First-principles data

Q: What does r2SCAN+rVV10 give for a surface Si atom (bonded to Si and 4 Ti, and to Zr of the adsorbate; 0.3 Å below the adsorbate-free surface's top heavy atom) beside intact adsorbed Zr(NMe2)4 on clean C54 TiSi2(001) surface (adsorbate coverage of 0.64 per nm²) (remark: the thin slab distorts; the surface is metastable, as it has a lower form; a bond of the surface opens)?
A: The Si–Si bond length is 2.38 Å, the minimum bond distance r_min(Si–Ti) is 2.43 Å, the distance from Si to its farthest bonded Ti neighbor is 2.69 Å and the Si–Zr(ads) bond length is 2.69 Å.

Task: estimate the r2SCAN+rVV10 result for a surface Si atom (bonded to Si and 3 Ge, and to N of the adsorbate; 2.8 Å below the adsorbate-free surface's top heavy atom) beside intact adsorbed NH3 on dimerized (100) surface of Si0.5Ge0.5 with (2×1) periodicity and one chlorine atom adsorbed on each dimer atom (adsorbate coverage of 0.82 per nm²) (remark: one random arrangement of the alloy).
Answer: Si–Si bond length 2.36 Å, minimum bond distance r_min(Si–Ge) 2.41 Å, distance from Si to its farthest bonded Ge neighbor 2.62 Å and Si–N(ads) bond length 2.08 Å